Computed values

DFT (LDA) predicts that a (0001) thin film of TaAlSi (tantalum aluminum silicide) (about 11 Å thick, with indium in place of the outermost aluminum) has a vacuum work function of 4.4 eV. DFT (r2SCAN) predicts that a (010)-oriented intermetallic La5CoAu2 surface in Pbam, orthorhombic (12.4 Å slab) has a surface energy of 0.8 J/m2. DFT-PBEsol predicts that a neutral B interstitial defect in intermetallic LaAl4 in I4/mmm, tetragonal (La-rich limit, 25-atom supercell) has an E_f of 1.8 eV. HISS gives the (010) surface of BaSr4O5 (barium strontium oxide) in C2/m, monoclinic (7.3 Å slab) an E_vac − E_VBM of 4.2 eV. AM05 gives a neutral O interstitial defect in CoPdAs6 (cobalt palladium arsenide) in C2/m, monoclinic (32-atom supercell) (remark: doubtful) a density of electronic states g(E) within roughly 0.4 eV on either side of the Fermi level of 0.366 states/eV per atom. HISS+SOC predicts that the (11-20) surface of Ta4ZnGaC2 (tantalum zinc gallium carbide) in P-6m2, hexagonal (7.7 Å slab) (remark: doubtful: it includes the strain energy of another functional's geometry) has a surface energy of 2.9 J/m2. DFT-PBEsol predicts that BaSb2Ga2O7 in R32, rhombohedral has a cell volume per atom of 18 Å³/atom. LDA+SOC predicts that the (11-20) surface of CaAg2S2 (calcium silver sulfide) in P-3m1, trigonal (10.3 Å slab) has a calculated band gap of 0.9 eV. DFT (r2SCAN) gives the (001) surface of Na5BrI4 in I4/mmm (15.8 Å film) a surface energy of 0.1 J/m2. BLYP predicts that a Sn-for-In substitution in intermetallic Y3Rh3In2 in P63/mcm, hexagonal (site fraction 1/8) (remark: doubtful: it includes the strain energy of another functional's geometry) has a ΔE_sub of 0.1 eV. DFT (r2SCAN) predicts that a neutral missing Zr atom in Hf6Zr2N (hafnium zirconium nitride) in Fm-3m, cubic (36-atom supercell) has a density of electronic states g(E) within roughly 0.4 eV on either side of the Fermi level of 0.979 states/eV per atom. DFT (r2SCAN) gives a (11-20) film of V3PO7 (about 8 Å thick (on the ordered crystal's own axes), with Mn for the outermost V) an E_vac − E_VBM of 4.5 eV. hybrid DFT (HSE06) predicts that the (001) surface of Sr2Ga2Ge in C2/m (10.5 Å film) (remark: doubtful: it includes the strain energy of another functional's geometry) has a surface energy of 0.7 J/m2. PET-OMAD-S (machine-learned potential) gives a (100)-oriented intermetallic Pd2AgSn8 surface in C2/m, monoclinic (8.2 Å slab) a surface energy of 0.6 J/m2. PBEsol+D3(BJ) predicts that CaBi2F8 (calcium bismuth fluoride) in I4/mmm, tetragonal has a calculated band gap of 3.6 eV. DFT (r2SCAN) predicts that a neutral In-on-Mg antisite in magnesium indium selenide in P-42m, tetragonal (28-atom supercell, elemental reference states) has an E_f of 2.4 eV. DFT (r2SCAN) predicts that SrPb5Te6 (strontium lead telluride) in P-31m, trigonal has a density ρ of 7.273 g/cm3, an average nearest-neighbor distance of 3.292 Å, an a of 7.932 Å, a length of lattice vector c of 7.917 Å, an avg. distance from Sr to its 6 NNs of 3.335 Å and an avg. distance from Pb to its 6 NNs of 3.296 Å. DFT (r2SCAN) gives Np4S3O in Pm-3m, cubic a density of electronic states g(E) within roughly 0.4 eV on either side of the Fermi level of 1.248 states/eV per atom, a DOS spin polarization near EF of 62.96 % and a max. atomic spin moment ms of 3.698 μB. DFT-PBEsol predicts that the (110) surface of Ca3ZrPd4 in P4/mmm (12.0 Å film) has a surface energy of 0.9 J/m2. DFT-PBEsol predicts that CdZn3SeS2Te in Imm2 has a heat of formation of -0.6 eV/atom. DFT (LDA) predicts that a neutral Cu-on-Co antisite in intermetallic IrCoCu2Al6 in P3m1, trigonal (40-atom supercell) has a density of electronic states g(E) within roughly 0.4 eV on either side of the Fermi level of 0.247 states/eV per atom. r2SCAN+D3(BJ) predicts that a (100)-oriented copper(II) niobate surface in P-1, triclinic (14.6 Å slab) (remark: not the ground state) has a magnetization M of 0.1 μB per atom. DFT (LDA) predicts that a neutral missing Sb atom in Sc2SbTe in R-3m, rhombohedral (28-atom supercell, elemental reference states) (remark: doubtful: it includes the strain energy of another functional's geometry) has an E_f of 3.8 eV. vdW-DF2 predicts that Ti2WCo in Cmmm has a polycrystalline longitudinal elastic wave velocity vl of 5.035 km s⁻¹, a transverse wave speed cT in a polycrystalline solid of 2.464 km s⁻¹ and a Debye temperature from elastic constants of 330.7 K. DFT (r2SCAN) predicts that HfRu2FeC in P2/m has a density of electronic states g(E) within roughly 0.4 eV on either side of the Fermi level of 0.427 states/eV per atom. DFT (r2SCAN) gives a neutral Ge-on-Te antisite in Sc10Ge3Te3 in P-62m, hexagonal (32-atom supercell, elemental reference states) an E_f of 0.0 eV. hybrid DFT (HSE06) predicts that the (10-10) surface of Pb5SnS4Se2 in P-3m1 (7.3 Å film) has an E_vac − E_VBM of 5.3 eV. vdW-DF-cx predicts that a (001)-oriented intermetallic MoIr2 surface in I41/amd, tetragonal (17.3 Å slab) has a density of electronic states g(E) within roughly 0.2 eV on either side of the Fermi level of 0.807 states/eV per atom. rev-vdW-DF2 gives Ga substituting for Sb (next to 4 Ca and 8 Sb) in CaSb2 in Fddd (1 in 16) (remark: doubtful) a density of electronic states g(E) within roughly 0.4 eV on either side of the Fermi level of 0.331 states/eV per atom. DFT-PBEsol gives a (001)-oriented intermetallic ReAl12 surface in Im-3, cubic (7.5 Å slab) (remark: doubtful) a density of electronic states g(E) within roughly 0.2 eV on either side of the Fermi level of 0.310 states/eV per atom. r2SCAN+D3(BJ)+SOC gives a Nb-for-Hf substitution in intermetallic HfZrSn in P31m, trigonal (site fraction 1/9) (remark: doubtful: it includes the strain energy of another functional's geometry) a ΔE_sub of 0.4 eV. DFT-PBEsol gives Ti substituting for Bi in Bi4Ge3O12 in I-43d (1 in 8) a calculated gap between the highest occupied and lowest unoccupied levels of 0.239 eV.